Calculated properties

At the PBEsol level, Sr3CaSe4 in Pm-3m (+3.38% shear strain between [110] and [001]) shows a minimum optical phonon frequency ω_min at the Γ point (imaginary modes negative) of 64.11 cm⁻¹, a mean clamped-ion dielectric constant of 5.535 and a static refractive index n(0) averaged over directions of 2.353. Measurements on KTa0.5Nb0.5O3 (alloy) find a refractive index of 2.275 (film, at 488 nm). At the PBEsol level, ordered KTa0.5Nb0.5O3 in P4/mmm shows a minimum optical phonon frequency ω_min at the Γ point (imaginary modes negative) of -173.7 cm⁻¹, a mean clamped-ion dielectric constant of 5.938, a static refractive index n(0) averaged over directions of 2.437 and an optical anisotropy Δn (ne − no) of -0.005. According to rev-vdW-DF2, Hf3PtS7Se in P3m1 has a minimum optical phonon frequency ω_min at the Γ point (imaginary modes negative) of 18.35 cm⁻¹. At the PET-OMat-S (machine-learned potential) level, MoCu2Al in P4/mmm shows a minimum optical phonon frequency ω_min at the Γ point (imaginary modes negative) of 151.4 cm⁻¹. At the PBEsol level, AgInAl5 in P4/mmm shows a minimum optical phonon frequency ω_min at the Γ point (imaginary modes negative) of 53.21 cm⁻¹. At the r2SCAN level, La3NbO7 in Pnma shows a minimum optical phonon frequency ω_min at the Γ point (imaginary modes negative) of 31.63 cm⁻¹, a mean clamped-ion dielectric constant of 4.578 and a static refractive index n(0) averaged over directions of 2.140. At the PET-OMat-S (machine-learned potential) level, Al2STe2 in Imm2 shows a minimum optical phonon frequency ω_min at the Γ point (imaginary modes negative) of 72.59 cm⁻¹. According to HISS, TaPd3 in Pmmn has a minimum optical phonon frequency ω_min at the Γ point (imaginary modes negative) of 92.06 cm⁻¹. According to PBEsol, Nb5Sb in Cmmm has a minimum optical phonon frequency ω_min at the Γ point (imaginary modes negative) of 77.82 cm⁻¹. At the PET-OMat-S (machine-learned potential) level, NiCuSn8 in C222 shows a minimum optical phonon frequency ω_min at the Γ point (imaginary modes negative) of 44.26 cm⁻¹. At the MACE-MPA-0 (machine-learned potential) level, HfCo4Ge6 in I-42m shows a minimum optical phonon frequency ω_min at the Γ point (imaginary modes negative) of 59.28 cm⁻¹. At the PET-OMat-S (machine-learned potential) level, LaCo2GeSb in P4/nmm shows a minimum optical phonon frequency ω_min at the Γ point (imaginary modes negative) of 43.75 cm⁻¹.